DFT results

an O vacancy with added H and F near the interface of amorphous SiO2 on amorphous InGaZnO4, 1.6 Å into the amorphous SiO2 from interface 1 by HSE06 hybrid DFT (remark: one site in one model; includes a wider rearrangement of the stack; not checked against measurements) -> E_b relative to isolated H and F atoms (positive if bound), charge state q = +2 before and after binding 8.48 eV, E_b relative to isolated H and F atoms (positive if bound), E_F at the valence-band maximum of a-InGaZnO₄ 8.48 eV, binding energy of one H and one F atom with respect to free atoms, positive for bound, Fermi level at the middle of the amorphous InGaZnO₄ band gap 8.48 eV, binding energy of one H and one F atom with respect to free atoms, positive for bound, Fermi level at the amorphous InGaZnO₄ conduction-band edge 8.48 eV
an O vacancy with added H and F near the interface of amorphous Al2O3 on β-Ga2O3(-201), 1.1 Å into the amorphous Al2O3 from interface 1 by HSE06 hybrid DFT (remark: one site in one model; a lower structure may be missing; its depth differs with its charge; not checked against measurements) -> E_b relative to isolated H and F atoms (positive if bound), charge state q = +2 before and after binding 9.19 eV, binding energy (positive if bound) relative to a free H atom and a free F atom (Fermi level at the VBM of β-Ga2O3) 9.19 eV, binding energy (positive if bound) relative to a free H atom and a free F atom (Fermi level at mid-gap of β-Ga2O3) 9.19 eV